DFT results

ZnNaLiS₂ (C2/c) / DFT-r2SCAN / mean bond length between the Li site and its 6 nearest neighbours 2.641 Å
β-GaS (P63/mmc), -2.25% uniaxial strain along [0001], other dimensions held / r²SCAN50 / computed band gap Eg 4.43 eV; vs experimental value: unstrained GaS (P63/mmc): band gap 2.5 eV